crystal; case; method; remark; result
parallel bilayer of SnS2 on HfS2 with its upper layer shifted 5/12 of the cell's long diagonal from AbC CaB stacking; sites lettered from the bottom, anions in capitals, strained to a common lattice, AbC AbC is at 1/3; r²SCAN+rVV10; not checked against measurements; "energy difference ΔE from the AbC AbC configuration 9.59 meV per unit cell; d_int (distance between the layers' facing atomic planes) 3.113 Å; electrostatic potential jump from the vacuum below to the vacuum above -7.3 mV"
parallel bilayer of SnSe2 in AbC CaB stacking; stacking order: bottom → top, anions: uppercase; HSE06-D3(BJ) on r²SCAN+rVV10 geometries; "not checked against measurements; sensitive to the layer spacing, which this method didn't relax"; energy difference ΔE from the AbC AbC configuration 142.48 meV per unit cell
parallel bilayer of SnSe2 on HfSe2 midway between AbC AbC and AbC BcA stacking; stacking listed bottom to top, anions in uppercase, layers strained to a common in-plane lattice constant; rev-vdW-DF2; "not checked against measurements; sensitive to the choice of valence shells"; "energy difference ΔE from the AbC AbC configuration 24.74 meV per unit cell; d_int (distance between the layers' facing atomic planes) 3.164 Å"
a parallel bilayer of PtSe2 on ZrS2 with its upper layer shifted 5/12 of the cell's long diagonal from AbC CaB stacking; sites lettered from the bottom, anions in capitals, strained to a common lattice, AbC AbC is at 1/3; r²SCAN+rVV10; not checked against measurements; "energy difference ΔE from the AbC AbC configuration 12.57 meV per unit cell; d_int (distance between the layers' facing atomic planes) 3.084 Å; electrostatic potential jump from the vacuum below to the vacuum above 34.4 mV"